DFT results

We ran DFT (r2SCAN) on InAlP2 (P-4m2) with 3.12% C substitution for P (6.8×10²⁰ cm⁻³) (atomically ordered alloy, neutral dopants on a regular lattice, r2SCAN cell of the dopant-free crystal, SOC off) (remark: not checked against measurements) and found that its height of the valence-band maximum (VBM) above the Fermi energy is 0.205 eV and its E_CBM − EF is 2.119 eV. We ran TASK on r2SCAN geometries on bulk AlSb (F-43m) in which Si substitutes for 6.25% of the Sb (N_Si = 1.1×10²¹ cm⁻³) (periodic doping, neutral charge state, lattice vectors held at pristine r2SCAN+rVV10 values, SOC off) (remark: not checked against measurements) and found that its εv − εF for the undoped host with a jellium background at matched hole concentration is 0.283 eV. We ran TASK on r2SCAN geometries on Cd-substituted InAlP2 (P-4m2, 12.5% of the Al sublattice, dopant concentration 1.4×10²¹ cm⁻³) (atomically ordered alloy, neutral dopants on a regular lattice, r2SCAN cell of the dopant-free crystal, SOC off) (remark: not checked against measurements; the band is ill-defined at some k-points) and found that its height of the valence-band maximum (VBM) above the Fermi energy is 0.221 eV and its E_CBM − EF is 2.771 eV. We ran LAK on r2SCAN geometries on ZnTe (F-43m) with Na replacing 1.56% of the Zn atoms (2.8×10²⁰ cm⁻³) (periodic doping, neutral charge state, lattice vectors held at pristine r2SCAN+rVV10 values, SOC off) (remark: not checked against measurements) and found that its εv − εF for the undoped host with a jellium background at matched hole concentration is 0.102 eV. When CdTe (F-43m) with P on 1.56% of the Te sites (2.3×10²⁰ cm⁻³) (periodic array of neutral dopants, at the undoped r2SCAN+rVV10 lattice, no spin-orbit coupling) is calculated with TASK on r2SCAN geometries (remark: not checked against measurements), the Fermi level depth below the valence band maximum (undoped host, rigid-band approximation, same hole concentration) is 0.081 eV and the N(EF) of the undoped host with rigid bands at the same hole concentration is 4.3e+21 per eV per cm³. When Cd-substituted GaAlAs2 (P-4m2, 12.5% of the Al sublattice, dopant concentration 1.4×10²¹ cm⁻³) (atomically ordered alloy, neutral dopants on a regular lattice, r2SCAN cell of the dopant-free crystal, SOC off) is calculated with DFT (r2SCAN) (remark: not checked against measurements), the Fermi level depth below the valence band maximum (undoped host, rigid-band approximation, same hole concentration) is 0.287 eV and the N(EF) of the undoped host with rigid bands at the same hole concentration is 7.6e+21 per eV per cm³. When InAs (F-43m) with Hg replacing 1.56% of the In atoms (2.8×10²⁰ cm⁻³) (periodic doping, neutral charge state, lattice vectors held at pristine r2SCAN+rVV10 values, SOC off) is calculated with LAK on r2SCAN geometries (remark: not checked against measurements), the height of the valence-band maximum (VBM) above the Fermi energy is 0.106 eV and the E_CBM − EF is 0.632 eV. When AlAs (F-43m) with C replacing 3.12% of the As atoms (6.8×10²⁰ cm⁻³) (periodic dopants in charge state q = 0, undoped lattice parameters from r2SCAN, w/o SOC) is calculated with HSE06 on r2SCAN geometries (remark: not checked against measurements), the Fermi level depth below the valence band maximum (undoped host, rigid-band approximation, same hole concentration) is 0.150 eV and the N(EF) of the undoped host with rigid bands at the same hole concentration is 6.7e+21 per eV per cm³. When HfS2 (P-3m1) with N on 1.04% of the S sites (3.1×10²⁰ cm⁻³) (bulk layered crystal, periodic array of neutral dopants, at the undoped r2SCAN+rVV10 lattice, no spin-orbit coupling) is calculated with r2SCAN on r2SCAN+rVV10 geometries (remark: not checked against measurements), the height of the valence-band maximum (VBM) above the Fermi energy is 0.061 eV and the E_CBM − EF is 1.464 eV. We ran LAK on r2SCAN geometries on Fd-3m Ge with [Mg_Ge] = 1.4×10²¹ cm⁻³ (3.12% of lattice sites) (periodically repeated neutral dopants, lattice constants fixed at the undoped r2SCAN values, no SOC, L-point conduction band edge) (remark: not checked against measurements) and found that its Fermi level depth below the valence band maximum (undoped host, rigid-band approximation, same hole concentration) is 0.717 eV and its N(EF) of the undoped host with rigid bands at the same hole concentration is 7e+21 per eV per cm³. We ran LAK on r2SCAN geometries on ZnSe (F-43m) with Na replacing 3.12% of the Zn atoms (6.9×10²⁰ cm⁻³) (periodic dopants in charge state q = 0, undoped lattice parameters from r2SCAN, w/o SOC) (remark: not checked against measurements) and found that its height of the valence-band maximum (VBM) above the Fermi energy is 0.122 eV and its E_CBM − EF is 2.468 eV. We ran LAK on r2SCAN geometries on Zn-doped GaAlAs2 (P-4m2, 3.12% of Al sites substituted, 3.4×10²⁰ cm⁻³) (atomically ordered alloy, neutral dopants on a regular lattice, r2SCAN cell of the dopant-free crystal, SOC off) (remark: not checked against measurements) and found that its height of the valence-band maximum (VBM) above the Fermi energy is 0.116 eV and its E_CBM − EF is 1.876 eV. We ran HSE06 on r2SCAN geometries on CdTe (F-43m) with Li replacing 6.25% of the Cd atoms (9.0×10²⁰ cm⁻³) (periodic doping, neutral charge state, lattice vectors held at pristine r2SCAN+rVV10 values, SOC off) (remark: not checked against measurements) and found that its Fermi level depth below the valence band maximum (undoped host, rigid-band approximation, same hole concentration) is 0.206 eV and its N(EF) of the undoped host with rigid bands at the same hole concentration is 6.9e+21 per eV per cm³. When ZnTe (F-43m) with P on 6.25% of the Te sites (1.1×10²¹ cm⁻³) (periodic array of neutral dopants, at the undoped r2SCAN+rVV10 lattice, no spin-orbit coupling) is calculated with TASK on r2SCAN geometries (remark: not checked against measurements), the height of the valence-band maximum (VBM) above the Fermi energy is 0.245 eV and the E_CBM − EF is 2.827 eV. We ran TASK on r2SCAN geometries on germanium (space group Fd-3m) substitutionally doped with vanadium to 3.4×10²⁰ atoms/cm³ (0.781 atomic percent) (periodically repeated neutral dopants, lattice constants fixed at the undoped r2SCAN values, no SOC, L-point conduction band edge) (remark: not checked against measurements) and found that its εv − εF for the undoped host with a jellium background at matched hole concentration is 0.235 eV. We ran LAK on r2SCAN geometries on InAlP2 (P-4m2) with C on 1.56% of the P sites (3.4×10²⁰ cm⁻³) (ordered alloy, periodic array of neutral dopants, at the undoped r2SCAN lattice, no spin-orbit coupling) (remark: not checked against measurements) and found that its εv − εF for the undoped host with a jellium background at matched hole concentration is 0.141 eV. When InSb (F-43m) with Mg replacing 6.25% of the In atoms (9.0×10²⁰ cm⁻³) (periodic doping, neutral charge state, lattice vectors held at pristine r2SCAN+rVV10 values, SOC off) is calculated with LAK on r2SCAN geometries (remark: not checked against measurements), the height of the valence-band maximum (VBM) above the Fermi energy is 0.287 eV and the E_CBM − EF is 0.761 eV. We ran HSE06 on r2SCAN geometries on InSb (F-43m) with Zn replacing 6.25% of the In atoms (9.0×10²⁰ cm⁻³) (periodic doping, neutral charge state, lattice vectors held at pristine r2SCAN+rVV10 values, SOC off) (remark: not checked against measurements) and found that its height of the valence-band maximum (VBM) above the Fermi energy is 0.310 eV and its E_CBM − EF is 0.616 eV. We ran DFT (r2SCAN) on AlP (F-43m) with Mg on 6.25% of the Al sites (1.5×10²¹ cm⁻³) (periodic array of neutral dopants, at the undoped r2SCAN lattice, no spin-orbit coupling) (remark: not checked against measurements) and found that its height of the valence-band maximum (VBM) above the Fermi energy is 0.162 eV and its E_CBM − EF is 2.067 eV. When diamond-structure Si (Fd-3m) in which Be replaces 0.781% of the atoms (N_Be = 3.9×10²⁰ cm⁻³) (periodic dopants in charge state q = 0, undoped lattice parameters from r2SCAN, w/o SOC) is calculated with LAK on r2SCAN geometries (remark: not checked against measurements), the Fermi level depth below the valence band maximum (undoped host, rigid-band approximation, same hole concentration) is 0.254 eV and the N(EF) of the undoped host with rigid bands at the same hole concentration is 4.8e+21 per eV per cm³. When diamond-structure Ge (Fd-3m) in which Be replaces 0.781% of the atoms (N_Be = 3.4×10²⁰ cm⁻³) (periodically repeated neutral dopants, lattice constants fixed at the undoped r2SCAN values, no SOC, L-point conduction band edge) is calculated with LAK on r2SCAN geometries (remark: not checked against measurements), the εv − εF for the undoped host with a jellium background at matched hole concentration is 0.321 eV. We ran r2SCAN on r2SCAN+rVV10 geometries on Zr-substituted 2H-WSe2 (P63/mmc, 4.17% of W replaced, N_Zr = 6.7×10²⁰ cm⁻³) (layered bulk crystal, periodic neutral dopants, pristine r2SCAN+rVV10 cell, no SOC) (remark: not checked against measurements; the sampled k-points may miss some valleys) and found that its εv − εF for the undoped host with a jellium background at matched hole concentration is 0.391 eV. When CdTe (F-43m) with Na replacing 3.12% of the Cd atoms (4.5×10²⁰ cm⁻³) (periodic doping, neutral charge state, lattice vectors held at pristine r2SCAN+rVV10 values, SOC off) is calculated with HSE06 on r2SCAN geometries (remark: not checked against measurements), the height of the valence-band maximum (VBM) above the Fermi energy is 0.125 eV and the E_CBM − EF is 1.707 eV. We ran TASK on r2SCAN geometries on CdTe (F-43m) with N replacing 6.25% of the Te atoms (9.0×10²⁰ cm⁻³) (periodic doping, neutral charge state, lattice vectors held at pristine r2SCAN+rVV10 values, SOC off) (remark: not checked against measurements) and found that its height of the valence-band maximum (VBM) above the Fermi energy is 0.176 eV and its E_CBM − EF is 1.770 eV.